DFT (PBEsol) predicts that cubic LiZrPtIn (F-43m, cubic) has a min. optical phonon freq. at Γ (imag. as negative) of 147.6 1/cm, a lattice thermal conductivity at room temperature, averaged over x, y and z of 9.470 W m-1 K-1, a mean phonon thermal conductivity κ$_{ph}$ at room temperature, excluding phonon-isotope scattering of 9.683 W m-1 K-1, a ⟨ε$_{∞}$⟩ of 18.02, an orientationally averaged refractive index in the long-wavelength limit of 4.245 and a refractive index difference n$_{e}$ − n$_{o}$ of 0.000.

PET-OMAD-S+D3(BJ) (machine-learned potential) predicts that rhombohedral LiLaNI (R3m, rhombohedral) has a min. optical phonon freq. at Γ (imag. as negative) of 35.45 1/cm.

HSE03 predicts that rock-salt TiC (-1.5% uniaxial strain along [001]) has a min. optical phonon freq. at Γ (imag. as negative) of 522.4 1/cm.

hybrid DFT (HSE06) gives tetragonal ordered Si$_{0.1}$Ge$_{0.9}$ (I-4m2, tetragonal) (+0.8% uniaxial strain along [110]) a min. optical phonon freq. at Γ (imag. as negative) of 67.41 1/cm.

DFT (PBEsol) gives hexagonal Pd$_{2}$Ge (P-62m, hexagonal) (+5.4% shear strain between [0001] and [11-20]) a min. optical phonon freq. at Γ (imag. as negative) of 60.22 1/cm.

PET-OMAD-S (machine-learned potential) predicts that rhombohedral Hg$_{2}$Zn$_{3}$S$_{2}$Te$_{3}$ (R3m, rhombohedral) (+1.5% shear strain between [1-100] and [11-20]) has a min. optical phonon freq. at Γ (imag. as negative) of 17.09 1/cm.

DFT (r2SCAN) gives Cu2CdGeSeSTe2 (Cm) a min. optical phonon freq. at Γ (imag. as negative) of 45.50 1/cm.

DFT (r2SCAN) predicts that FeAu2Cu (P4/mmm) has a min. optical phonon freq. at Γ (imag. as negative) of 65.81 1/cm.